Simulation summary

tetragonal AlCu2Pt in I-4m2, tetragonal was studied in rev-vdW-DF2 (remark: doubtful: it includes the strain energy of another functional's geometry), where its ΔH_f equals -0.5 eV atom⁻¹.

The (11-20) surface of Sc4InGaN2 in P-6m2 (6.4 Å film) was studied in DFT (r2SCAN), where its mean nearest-neighbor separation equals 2.282 Å, its height difference between the highest and lowest nuclei in the film equals 4.785 Å and its minimum nearest-neighbour distance equals 2.050 Å.

A (0001) slab of rhombohedral Sc2Te3 (scandium(III) telluride) in R-3c, rhombohedral (film 9.9 angstroms in thickness) was studied in DFT-LDA, where its E_vac − E_CBM equals 4.9 eV.

Within hybrid DFT (HSE06), tetragonal Fe4Ge2Zr in P4_2/mnm, tetragonal (remark: doubtful) is found to have a ΔH_f of -0.3 eV atom⁻¹.